| crystal | space group | system | functional | remark | result |
|---|---|---|---|---|---|
| BiBaK | F-43m | - | AFQMC | - | cohesive energy 2.639 eV/atom |
| Mo3WO12 | Cm | - | HSEsol | - | calculated smallest direct gap 2.918 eV |
| Sr4AuIn3 | Pmm2 | - | GGA-PBEsol | doubtful: it relaxed to a cell whose proportions differ from the given one's by over 8% | volume 32.6 Å³/atom |
| La4TaAs2Te | P2/m | - | r2SCAN+SOC | - | density of states within about 0.2 eV of the Fermi level 0.925 states/eV per atom |
| Al4Ga3InN8 | P3m1 | - | DD-RSH-CAM | - | calculated smallest direct gap 3.066 eV |
| HgZn3S3Se | Amm2 | - | HSE | - | mean electron effective mass 0.15 m_e |
| tetragonal dimolybdenum nitride | - | +1.6% uniaxial strain parallel to [110] | GGA-PBEsol | - | reflectance at 589 nm 58.54 %; refractive index at 589 nm 4.428; extinction coefficient at 589 nm 3.641; refractive index at 193 nm 1.408; extinction coefficient at 193 nm 2.542 |
| C2N2 (oxalonitrile) | Pbca | pressure: 0.5 GPa | HSE06+D3 | doubtful: the cell may not be fully relaxed | hole mass (harmonic mean over directions) 3.236 m_e |
| In2TeSe | P-6m2 | - | PBEsol+D3(BJ) | doubtful: it includes the strain energy of another functional's geometry | formation energy -0.28 eV/atom |
| InSeBr (indium selenobromide) | P21/m | - | PET-OMat-S+D3(BJ) (machine-learned potential) | without LO-TO splitting | highest zone-center phonon frequency 216 cm-1 |
| GaB2NSb2 | P3m1 | - | HSE | - | formation energy 0.18 eV/atom |
| NiCoFeMn | I-4m2 | - | MACE-MPA-0 (machine-learned potential) | without LO-TO splitting | highest zone-center phonon frequency 234 cm-1 |